Q: What does r²SCAN+rVV10 give for RbBr (100) [Fm-3m]/GaP (100) [F-43m]?
A: The work of separation is 0.293 J/m², the shortest distance across is 2.60 Å and the interface dipole is -1.32 eV.

Task: estimate the r²SCAN+rVV10 result for BN (0001) [P63/mmc]/AlSb (110) [F-43m].
Answer: work of separation 0.222 J/m², shortest distance across 3.59 Å and interface dipole -0.227 eV